First-principles data

amorphous In-Ga oxide (In:Ga = 2:1), O atom (bonded to 1 In and 2 Ga at 1.81 to 2.08 Å), defect-free, quenched sample 1 by DFT (r2SCAN) (remark: such values missed their lab check; a learned potential made the glass) => ¹⁷O quadrupole coupling C_Q (eQV_zz/h) 4.86 MHz, quadrupolar asymmetry 0.33
the reaction Ta((CH3)3CN)(N(CH3)2)2* → Ta(N(CH3)2)2* + (CH3)3CN* on Si-terminated TaSi2(10-12) by rev-vdW-DF2 (remark: this method missed its lab check) => barrier height from the adsorbed reactant to the transition state 1.39 eV
NbPdSi (Pnma), r2SCAN-relaxed structure, b < a < c by DFT (PBEsol) => areal ballistic conductance for transport normal to the (001) plane 0.414 ×10¹⁵ S/m², areal ballistic conductance for transport normal to the (100) plane 0.395 ×10¹⁵ S/m², areal ballistic conductance for transport normal to the (010) plane 0.395 ×10¹⁵ S/m², areal ballistic conductance for transport normal to the (110) plane 0.391 ×10¹⁵ S/m², areal ballistic conductance for transport normal to the (101) plane 0.414 ×10¹⁵ S/m², areal ballistic conductance for transport normal to the (011) plane 0.388 ×10¹⁵ S/m²
BN (F-43m), O on N's site, charge +1, atom: N with 4 B at 1.53 to 1.58 Å, 2.5 Å from the defect by PBEsol ΔSCF on r²SCAN geometries (remark: such values missed their lab check) => EB(N 1s) − EB(N 1s, perfect crystal) 0.81 eV
wurtzite AlN (P63mc), Ru on Al's site, in its lowest form at each charge by hybrid DFT (HSE06) (remark: not checked against measurements) => lowest eigenvalue of the elastic dipole tensor in charge state +1, with the Fermi level at the VBM (positive for lattice expansion) 2.8 eV, second-largest principal value of the elastic dipole tensor Pij at q = +1 with the Fermi level at the valence band edge (positive sign for expansion) 2.8 eV, highest principal component of the elastic dipole tensor, P_max (charge state +1, Fermi level at the valence band maximum, positive for expansion of the host) 7.4 eV
Co_3 on single-layer MoSe2, most stable cluster geometry obtained, surface reaction not included by DFT (PBEsol) (remark: the same calculation in r2SCAN+rVV10 missed its lab check; rests on an intact structure that is metastable against reacting with the surface; the flat form isn't level) => energy per atom to break the cluster up completely into isolated adatoms on the surface 0.41 eV, per-atom energy with the bulk metal as zero 2.48 eV, Eb/n relative to isolated gas-phase atoms (positive = bound) 3.34 eV
2H-molybdenum disulfide, complex formed by a P substitutional on S and a H interstitial defect, 2H polytype, at the measured lattice, charge 0, atom: P with 1 H at 1.40 Å, 3 Mo at 2.37 Å and 1 S at 2.96 Å, part of the defect by HSE06 ΔSCF on r²SCAN geometries (remark: such values missed their lab check, which had only other elements) => P 2p core-level shift with respect to P_S in the -1 charge state 1.61 eV
CH2C(a) → CH2(a) + C(a) on the iridium (211) surface by r²SCAN+rVV10//rev-vdW-DF2 (remark: the same calculation in rev-vdW-DF2 missed its lab check) => barrier height from the adsorbed reactant to the transition state 1.65 eV